{"formula": "cubic SrTl(100) on cubic Cu(100)", "xc": "r²SCAN+rVV10", "work of separation [J/m²]": 2.04, "shortest distance across [Å]": 2.54, "contact potential [eV]": -0.586}
{"formula": "P21/c Bi2O3(010) on P63/mmc MoTe2(0001)", "xc": "r²SCAN+rVV10", "work of separation [J/m²]": 0.261, "shortest distance across [Å]": 3.29, "interface dipole [eV]": -0.0998}
{"formula": "orthorhombic Tl2BeF4(100) with a hexagonal InGaO3(0001) overlayer", "xc": "r²SCAN+rVV10 with HSE06 band edges", "valence offset (film less substrate) [eV]": -0.490, "conduction offset (film less substrate) [eV]": -2.26}
{"formula": "MgBr2 on WS2", "xc": "r²SCAN+rVV10", "binding energy [meV/Å²]": 12.5, "spacing [Å]": 3.57, "interface dipole [eV]": -0.0559}
{"formula": "Ge/Si1−xGex (x = 0.5) interface, pseudomorphic on Ge(110)", "xc": "HSE06 + spin-orbit coupling", "electron barrier from the first layer into the second [eV]": -0.137, "hole barrier from the first layer into the second [eV]": 0.314, "calculated first layer's gap [eV]": 0.716, "calculated second layer's gap [eV]": 0.893}
{"formula": "hexagonal MoS2(0001) on monoclinic Lu2Si2O7(110)", "xc": "r²SCAN+rVV10", "work of separation [J/m²]": 0.346, "shortest distance across [Å]": 2.84, "interface dipole [eV]": -0.126}
{"formula": "cubic RuS2(100) on cubic LiF(100)", "xc": "r²SCAN+rVV10", "work of separation [J/m²]": 0.320, "shortest distance across [Å]": 2.79, "interface dipole [eV]": 0.146}
{"formula": "Nb(110)–HfO2(001) (tetragonal zirconia structure) interface", "xc": "r²SCAN+rVV10", "remark": "this method failed a lab check: a work of adhesion's change between two substrates", "work of separation [J/m²]": 2.37, "work of adhesion (at most twice the metal's surface energy) [J/m²]": 2.37, "contact angle [degrees]": 92.5}
{"formula": "Ba3Hf2O7", "sg": "I4/mmm", "xc": "DFT-HSE06", "calculated least direct gap [eV]": 5.29, "calculated band gap with spin-orbit coupling [eV]": 5.17}
{"formula": "Rh(001) on Sc2Si2O7(111) (thortveitite structure)", "xc": "r²SCAN+rVV10 with HSE06 band edges", "electron barrier [eV]": 2.68}
{"formula": "R-3c TeO3(01-12) on Fddd RuAl2(101)", "xc": "r²SCAN+rVV10", "work of separation [J/m²]": 6.22, "shortest distance across [Å]": 1.76, "interface dipole [eV]": 3.05}
{"formula": "Cmcm Zr3AlN(001) on R-3m MgCN2(01-12)", "xc": "r²SCAN+rVV10", "shortest distance across [Å]": 2.22, "interface dipole [eV]": 0.906}